Within HSE, SrCaNBr (space group No. 166) (on the lattice of SrCaNI) is found to have a calculated direct gap E_g,dir of 2.873 eV.
Within evGW0@r²SCAN, Au3PSe4 (space group No. 31) is found to have a calculated direct gap E_g,dir of 1.131 eV.